Simulation summary

Within LC-ωPBE-D3(BJ)/SMD//B3LYP-D4, the aqueous cleavage of the In-O bond of In(OH)2(H2O)-OIn(OH)2(H2O) (a cluster model of In2O3) by H2SO4 (3 further explicit waters, etchant at 1 mol/L, its parts already together, a path on which the metal first binds the new group) (remark: this method missed its lab check; the metal has fewer neighbors than in many solids, so may react far more easily than its film; the metal may hold too few waters; ωB97M-V's barriers on metals are below measured ones; forms with a further bridge, which can be much lower, were left out) is found to have a log10 of the per-bond transition state theory rate in s⁻¹ at 25 °C with 1 M preformed etchant complex of 2.7.